Computed values

According to PBEsol+DMFT, monoclinic Mg3Ta2NbN6 (space group #12) has a largest long-lived d-shell local moment in the paramagnetic state of 0.139 μB, a largest equal-time local magnetic moment of any d shell of 1.590 μB and a quasiparticle mass enhancement of 1.066. At the r²SCAN+D3(BJ) level, Ti6Al2C (space group Fm-3m) shows an E_form of -0.5 eV/atom. According to SevenNet-l3i5 (machine-learned potential), tetragonal Ga4GeO4 (space group #82) has a bulk modulus B of 66 GPa. At the PET-OMAD-S (machine-learned potential) level, rhombohedral In3GaAlSb5 (space group #160) (+3% shear strain between [0001] and [1-100]) (remark: without LO-TO splitting) shows a highest phonon wavenumber at q = 0 (without LO–TO splitting) of 308 cm^-1. According to LDA, triclinic CuAgGa2S2Se2 (space group #1) has a hole effective mass (harmonic mean over directions) of 0.191 m0. According to LC-ωPBE, trigonal RbK3Na2P2 (space group #156) has a theoretical E_gap of 5.2 eV. According to TM, cubic NaYRuH6 (space group #216) has an average volume per atom of 9 Å³/atom. At the PBEsol level, trigonal InAlPAs (space group #156) (+1.5% shear strain between [1-100] and [0001]) shows a theoretical E_gap of 0.9 eV.